{"formula": "In2AlP2Bi", "sg": "P-3m1, no. 164", "xc": "DFT (PBEsol)", "min. optical phonon freq. at Γ (imag. as negative) [cm-1]": 48.35}
{"formula": "KNbS2", "sg": "P-6m2, no. 187", "xc": "r2SCAN meta-GGA", "remark": "without LO-TO splitting", "maximum zone-center phonon frequency (no LO-TO splitting) [cm-1]": 404}
{"formula": "TiPt2Se6", "sg": "P-3m1, no. 164", "case": "under 8 GPa", "xc": "r2SCAN meta-GGA", "theoretical E_gap [eV]": 0.00}
{"formula": "Na4H3F", "sg": "I4/mmm, no. 139", "xc": "DFT (PBEsol)", "B0 [GPa]": 29}
{"formula": "dolomite CaMgC2O6", "sg": "R-3, no. 148", "xc": "HISS", "theoretical smallest direct gap [eV]": 8.893}
{"formula": "ordered ZnSe0.5Te0.5", "sg": "I-42d, no. 122", "xc": "r2SCAN meta-GGA", "direction-averaged optical dielectric constant": 7.205, "mean long-wavelength refractive index": 2.684}
{"formula": "La2RhSe", "sg": "R-3m, no. 166", "xc": "DFT-LDA", "theoretical E_gap [eV]": 0.00}
{"formula": "CaGeSeO6", "sg": "P312", "xc": "SOGGA11", "remark": "doubtful: it includes the strain energy of another functional's geometry", "E_f [eV atom⁻¹]": -1.32}
{"formula": "Au2Sb", "sg": "Fm-3m, no. 225", "xc": "AM05", "theoretical E_gap [eV]": 0.00}
{"formula": "TlInSeBr6", "sg": "I-4, no. 82", "xc": "DFT (PBEsol)", "V/N [Å³ per atom]": 29.6}
{"formula": "Y2ScCu", "sg": "P4mm, no. 99", "xc": "r2SCAN meta-GGA", "DOS within ~0.2 eV of EF [states/eV per atom]": 1.331, "average Fermi velocity [10⁵ m/s]": 2.364, "free-carrier plasma energy averaged over all directions [eV]": 3.319, "intraband plasma frequency ωp (E ∥ ab) [eV]": 3.764, "c-axis Drude plasma frequency [eV]": 2.170, "mean ρ0 × λ over crystal directions [10⁻¹⁶ Ω m²]": 12.57}
{"formula": "Rb4GaBr5", "sg": "I4", "case": "on the lattice of K4GaBr5", "xc": "DFT (PBEsol)", "remark": "without LO-TO splitting", "maximum zone-center phonon frequency (no LO-TO splitting) [cm-1]": 129}
{"formula": "MgIn2Se4", "sg": "P-42m, no. 111", "xc": "DFT (PBEsol)", "elastic stiffness coefficient c33 [GPa]": 39.21, "elastic stiffness coefficient c44 [GPa]": 21.73, "Voigt-Reuss-Hill Poisson ratio ν_VRH": 0.287, "longitudinal wave speed cL in a polycrystal [km s⁻¹]": 3.340, "transverse sound velocity vt of the polycrystalline aggregate [km s⁻¹]": 1.826, "Debye temperature from elastic wave velocities [K]": 200.1}
{"formula": "RuAu5", "sg": "Cmmm, no. 65", "xc": "DFT (PBEsol)", "E_f [eV atom⁻¹]": 0.27}
{"formula": "InGa2AlP4", "sg": "Pmm2, no. 25", "xc": "DFT (PBEsol)", "remark": "without LO-TO splitting", "maximum zone-center phonon frequency (no LO-TO splitting) [cm-1]": 437}
{"formula": "rhombohedral La2MnNiO6", "sg": "R-3", "xc": "DFT (PBEsol)", "unit cell dimension a [Å]": 5.466, "lattice constant c [Å]": 13.05, "ρ [g/cm3]": 7.192, "average distance from each atom to its closest neighbor [Å]": 2.010}